Simulation summary

orthorhombic Ba1 Cu1 F5 (space group No. 74) was studied in DFT (r2SCAN), where its nearest-neighbour bond length d(Cu–F) equals 1.86 angstrom and its nearest-neighbour bond length d(Ba–F) equals 2.65 angstrom.

tetragonal Ba1 Ca1 F4 (space group No. 123) was studied in DFT (r2SCAN), where its nearest-neighbour bond length d(Ca–F) equals 2.43 angstrom and its nearest-neighbour bond length d(Ba–F) equals 2.62 angstrom.

Within DFT (r2SCAN), tetragonal Au1 O1 Y1 (space group No. 129) is found to have a nearest-neighbour bond length d(Y–O) of 2.22 angstrom and an Au–Au nearest-neighbor distance of 2.95 angstrom.

Within DFT (r2SCAN), matlockite-type TbOCl is found to have a nearest-neighbour bond length d(Tb–O) of 2.25 angstrom and a nearest-neighbour bond length d(Tb–Cl) of 3.07 angstrom.

Within DFT (r2SCAN), orthorhombic Ge2 In2 Sr3 (space group No. 71) is found to have a nearest-neighbour bond length d(In–Ge) of 2.70 angstrom, a nearest-neighbour bond length d(Sr–Ge) of 3.31 angstrom and a nearest-neighbour bond length d(Sr–In) of 3.39 angstrom.

trigonal Ir2 La9 Rh4 (space group No. 165) was studied in DFT (r2SCAN), where its nearest-neighbour bond length d(La–Rh) equals 2.88 angstrom and its nearest-neighbour bond length d(La–Ir) equals 2.90 angstrom.

Within DFT (r2SCAN), monoclinic La1 O8 Tl1 W2 (space group No. 12) is found to have a nearest-neighbour bond length d(W–O) of 1.77 angstrom, a nearest-neighbour bond length d(La–O) of 2.47 angstrom and a nearest-neighbour bond length d(Tl–O) of 2.60 angstrom.

Within DFT (r2SCAN), Mg3RhCu2 (space group P4/mmm) is found to have a nearest-neighbour bond length d(Mg–Rh) of 2.66 angstrom and a nearest-neighbour bond length d(Mg–Cu) of 2.71 angstrom.